First-principles data

bare Mo(110), C atom (in C2H5; bonded to 3 H and C, and to Mo of the surface) of the adsorbed product of the step ZnEt2 → ZnEt* + Et*, coverage 0.89 per nm²
functional: RPBE ΔSCF on r2SCAN+rVV10 geometries
remark: not checked against measurements; the product may have lower forms
core-level C 1s binding-energy shift (relative to C bonded to 3 H and C in gaseous ZnEt2, after adding the adsorbate-free surface's work function): -0.92 eV

NH2/H-terminated Si(100)-(2×1) (one of each per dimer, all NH2 on the same side of the dimer row), C atom (bonded to 3 H and Al; one of 2 alike) of intact adsorbed AlMe2Cl, coverage 0.85 per nm²
functional: HSE06 ΔSCF on r2SCAN+rVV10 geometries
remark: not checked against measurements
core-level C 1s binding-energy shift (relative to C bonded to 3 H and Al in gaseous AlMe2Cl): -2.31 eV

hydroxylated monoclinic HfO2 (-111) facet with 2.3 terminal OH and 2.3 μ-OH groups per nm², C atom (bonded to 2 H, N and C; one of 2 alike) of intact adsorbed trimethyl(pyrrolidino)silane, coverage 0.76 per nm²
functional: HSE06 ΔSCF on r2SCAN+rVV10 geometries
remark: not checked against measurements
core-level C 1s binding-energy shift (relative to C bonded to 2 H, N and C in gaseous SiMe3(NC4H8)): -0.32 eV

surface of dried amorphous SiO2, with exposed Si atoms under strain and 1.4 free OH per square nanometre, C atom (in CH3; bonded to 3 H, and to Si of the surface) of reacted AlMe2Cl (split into CH3AlCl (on O) and CH3 (on Si)), coverage 0.69 per nm²
functional: PBEsol ΔSCF on r2SCAN+rVV10 geometries
remark: not checked against measurements; one small patch, and a learned potential made the glass; the surface is metastable, as it has a lower form; other products may be lower
core-level C 1s binding-energy shift (relative to C bonded to 3 H and Al in gaseous AlMe2Cl): 0.55 eV

non-crystalline InGaZnO4 carrying 6.9 OH per nm² of surface, C atom (in C5H8InO3; bonded to H and 2 C) of the adsorbed product of the step O-In(acac)2* + H2O → O-In(OH)(acac)* + Hacac (earlier: In(acac)3 binds at O-H and loses acac as Hacac), coverage 0.86 per nm²
functional: r2SCAN ΔSCF on r2SCAN+rVV10 geometries
remark: not checked against measurements; one small patch, and a learned potential made the glass; the surface is metastable, as it has a lower form; the product may have lower forms
core-level C 1s binding-energy shift (relative to C bonded to H and 2 C in gaseous In(acac)3): -0.56 eV
initial-state part of the C 1s shift (relative to C bonded to H and 2 C in gaseous In(acac)3): 0.30 eV
final-state (screening) part of the C 1s shift (relative to C bonded to H and 2 C in gaseous In(acac)3): -0.86 eV

RuAl(110) (clean surface), C atom (bonded to 3 H and N; one of 6 alike) of intact adsorbed Al(NMe2)3, coverage 1.00 per nm²
functional: PBEsol ΔSCF on r2SCAN+rVV10 geometries
remark: not checked against measurements
core-level C 1s binding-energy shift (relative to C bonded to 3 H and N in gaseous Al(NMe2)3, after adding the adsorbate-free surface's work function): -0.80 eV

β-Si3N4(0001) with 6.0 NH2 and 6.0 NH per nm², C atom (bonded to H, O and 2 C; one of 4 alike) of intact adsorbed Ti(OiPr)4, coverage 0.67 per nm²
functional: PBEsol ΔSCF on r2SCAN+rVV10 geometries
remark: not checked against measurements
core-level C 1s binding-energy shift (relative to C bonded to H, O and 2 C in gaseous Ti(OiPr)4): -1.19 eV

NiAl(110) (clean surface), C atom (bonded to 3 H and C) of intact adsorbed BuSH, coverage 1.08 per nm²
functional: r2SCAN ΔSCF on r2SCAN+rVV10 geometries
remark: not checked against measurements; the hole is probably overscreened in this small cell
core-level C 1s binding-energy shift (relative to C bonded to 3 H and C in gaseous BuSH, after adding the adsorbate-free surface's work function): -0.86 eV
final-state (screening) part of the C 1s shift (relative to C bonded to 3 H and C in gaseous BuSH, after adding the adsorbate-free surface's work function): -1.53 eV

Ir(111)-(2×2)-O (θ = 1/4, fcc sites), C atom (bonded to H, 2 C and Ir, and to Ir of the surface) of intact adsorbed (1,3-cyclohexadiene)(methylcyclopentadienyl)iridium, coverage 0.98 per nm²
functional: r2SCAN ΔSCF on r2SCAN+rVV10 geometries
remark: not checked against measurements
core-level C 1s binding-energy shift (relative to C bonded to H, 2 C and Ir in gaseous Ir(MeCp)(chd), 1.43, 1.44 and 2.19 Å from its heavy neighbours, after adding the adsorbate-free surface's work function): 0.62 eV
initial-state part of the C 1s shift (relative to C bonded to H, 2 C and Ir in gaseous Ir(MeCp)(chd), 1.43, 1.44 and 2.19 Å from its heavy neighbours, after adding the adsorbate-free surface's work function): 2.61 eV
final-state (screening) part of the C 1s shift (relative to C bonded to H, 2 C and Ir in gaseous Ir(MeCp)(chd), 1.43, 1.44 and 2.19 Å from its heavy neighbours, after adding the adsorbate-free surface's work function): -1.99 eV

bare Ru(0001) surface, C atom (bonded to H and 2 C, and to Ru of the surface; one of 2 alike) of intact adsorbed pyridine, coverage 0.99 per nm²
functional: r2SCAN ΔSCF on r2SCAN+rVV10 geometries
remark: not checked against measurements
core-level C 1s binding-energy shift (relative to C bonded to H and 2 C in gaseous pyridine, 1.39 and 1.39 Å from its heavy neighbours, after adding the adsorbate-free surface's work function): -1.41 eV
initial-state part of the C 1s shift (relative to C bonded to H and 2 C in gaseous pyridine, 1.39 and 1.39 Å from its heavy neighbours, after adding the adsorbate-free surface's work function): 1.48 eV
final-state (screening) part of the C 1s shift (relative to C bonded to H and 2 C in gaseous pyridine, 1.39 and 1.39 Å from its heavy neighbours, after adding the adsorbate-free surface's work function): -2.89 eV

bare, unpassivated NiSi(010) (space group No. 62, Pnma setting, b shortest), C atom (in CH3In; bonded to 3 H and In) of reacted InMe3 (split into CH3In (on Ni and Si) and 2 × CH3 (on Si)), coverage 0.89 per nm²
functional: PBEsol ΔSCF on r2SCAN+rVV10 geometries
remark: not checked against measurements; the thin slab distorts; the surface is metastable, as it has a lower form; other products may be lower
core-level C 1s binding-energy shift (relative to C bonded to 3 H and In in gaseous InMe3, after adding the adsorbate-free surface's work function): -1.03 eV

non-crystalline Al2O3 carrying 7.2 OH per nm² of surface, C atom (bonded to 2 H, C and S) of intact adsorbed EtSH, coverage 0.90 per nm²
functional: PBEsol ΔSCF on r2SCAN+rVV10 geometries
remark: not checked against measurements; one small patch, and a learned potential made the glass; the surface is metastable, as it has a lower form
core-level C 1s binding-energy shift (relative to C bonded to 2 H, C and S in gaseous EtSH): -0.37 eV

monoclinic ZrO2 (P21/c), C on O's site next to F on O's site, charge -1, on the O site with 4 Zr at 2.15 to 2.27 Å and the O site with 3 Zr at 2.05 to 2.16 Å, atom: C with 4 Zr at 2.12 to 2.16 Å, 1 F at 2.61 Å and 2 O at 2.70 to 2.74 Å, part of the defect
functional: PBEsol ΔSCF on r2SCAN geometries
remark: such values missed their lab check; less sure, as charge may have moved towards the hole
core-level C 1s binding-energy shift (relative to interstitial C at charge +4): -10.80 eV

bare Co(0001) surface, C atom (in CH3; bonded to 3 H, and to 3 Co of the surface; one of 2 alike) of reacted AlMe3 (split into CH3Al (on Co) and 2 × CH3 (on Co)), coverage 1.19 per nm²
functional: r2SCAN ΔSCF on r2SCAN+rVV10 geometries
remark: not checked against measurements; other products may be lower
core-level C 1s binding-energy shift (relative to C bonded to 3 H and Al in gaseous AlMe3, after adding the adsorbate-free surface's work function): -0.56 eV
initial-state part of the C 1s shift (relative to C bonded to 3 H and Al in gaseous AlMe3, after adding the adsorbate-free surface's work function): 2.65 eV
final-state (screening) part of the C 1s shift (relative to C bonded to 3 H and Al in gaseous AlMe3, after adding the adsorbate-free surface's work function): -3.21 eV

hydroxylated bixbyite In2O3(111), with 3.4 bridging OH per nm², C atom (in C9H24HfN3; bonded to 3 H and N; C-N 1.46 Å; one of 2 alike) of the adsorbed product of the step O-H* + Hf(NEtMe)4 → O-Hf(NEtMe)3* + HNEtMe, coverage 0.56 per nm²
functional: r2SCAN ΔSCF on r2SCAN+rVV10 geometries
remark: not checked against measurements; the product may have lower forms
core-level C 1s binding-energy shift (relative to C bonded to 3 H and N in gaseous Hf(NEtMe)4): -0.99 eV
initial-state part of the C 1s shift (relative to C bonded to 3 H and N in gaseous Hf(NEtMe)4): -0.18 eV
final-state (screening) part of the C 1s shift (relative to C bonded to 3 H and N in gaseous Hf(NEtMe)4): -0.81 eV

nitrogen-containing SiO2 on the ±(0001) surfaces of 4H-SiC, C atom (bonded to 4 Si at 1.78 to 1.88 Å; 3.5 Å from the defect's centre; 1.6 Å into the 4H-SiC from the interface at the Si face (0001) of 4H-SiC) at interstitial H (charge +1; 1.6 Å into the amorphous SiO2 from the interface at the Si face (0001) of 4H-SiC) in a stack
functional: HSE06 ΔSCF
remark: atoms' shifts narrowly missed their lab check; one small model of the interface
core-level C 1s binding-energy shift (relative to the mean line inside the 4H-SiC without the defect): 0.20 eV

Si0.5Ge0.5(100)-(2×1), with one H on each dimer atom, C atom (in C5H9N2, which has no bond to the surface; bonded to H, C and N; one of 2 alike) of reacted 1,3-dimethylimidazol-2-ylidene (turned into C5H9N2 (with H from the slab, with no bond to the surface)), coverage 0.82 per nm²
functional: HSE06 ΔSCF on r2SCAN+rVV10 geometries
remark: not checked against measurements; one random arrangement of the alloy; other products may be lower
core-level C 1s binding-energy shift (relative to C bonded to H, C and N in gaseous IMe): -0.64 eV

bare Rh(111) surface, C atom (bonded to O and Co; one of 2 alike) of intact adsorbed dicobalt hexacarbonyl tert-butylacetylene, coverage 1.01 per nm²
functional: r2SCAN ΔSCF on r2SCAN+rVV10 geometries
remark: not checked against measurements; at best metastable, as a reacted form is lower
core-level C 1s binding-energy shift (relative to C bonded to O and Co in gaseous CCTBA, after adding the adsorbate-free surface's work function): -1.96 eV
initial-state part of the C 1s shift (relative to C bonded to O and Co in gaseous CCTBA, after adding the adsorbate-free surface's work function): 0.37 eV
final-state (screening) part of the C 1s shift (relative to C bonded to O and Co in gaseous CCTBA, after adding the adsorbate-free surface's work function): -2.33 eV

bare Cu(111) surface, C atom (bonded to H and 2 N; C-N 1.33 to 1.35 Å) of intact adsorbed 1,2,4-triazole, coverage 1.14 per nm²
functional: RPBE ΔSCF on r2SCAN+rVV10 geometries
remark: not checked against measurements
core-level C 1s binding-energy shift (relative to C bonded to H and 2 N in gaseous triazole, 1.32 and 1.36 Å from its heavy neighbours, after adding the adsorbate-free surface's work function): -1.37 eV

bare W(110) surface, C atom (in C6H17N3Si; bonded to 2 H and N, and to 3 W of the surface) of reacted SiH(NMe2)3 (split into C6H18N3Si (on W) and H (on W)), coverage 0.88 per nm²
functional: PBEsol ΔSCF on r2SCAN+rVV10 geometries
remark: not checked against measurements; other products may be lower
core-level C 1s binding-energy shift (relative to C bonded to 3 H and N in gaseous SiH(NMe2)3, after adding the adsorbate-free surface's work function): -0.67 eV

4H-SiC, carbon self-interstitial next to oxygen at an interstitial site, 4H polytype, charge +2, on the C site with 4 Si at 1.88 to 1.90 Å, atom: C with 2 C at 1.39 to 1.43 Å and 1 Si at 1.75 Å, part of the defect
functional: r2SCAN ΔSCF
remark: such values missed their lab check
core-level C 1s binding-energy shift (relative to the mean over C's sites in the perfect crystal): 2.25 eV
initial-state part of the C 1s shift (relative to the mean over C's sites in the perfect crystal): 2.64 eV
final-state (screening) part of the C 1s shift (relative to the mean over C's sites in the perfect crystal): -0.39 eV

uncovered, distorted (100) face of TaN in its cubic phase, C atom (bonded to H, 2 C and Hf; one of 5 alike) of intact adsorbed HfCp(NMe2)3, coverage 0.65 per nm²
functional: PBEsol ΔSCF on r2SCAN+rVV10 geometries
remark: not checked against measurements; the thin slab distorts; the surface is metastable, as it has a lower form; the slab is probably too thin, so it may be 0.4 eV off; a bond of the surface opens; the hole is probably overscreened in this small cell; a charge-transfer final state, so the main line may lie higher
core-level C 1s binding-energy shift (relative to C bonded to H, 2 C and Hf in gaseous HfCp(NMe2)3, after adding the adsorbate-free surface's work function): -1.29 eV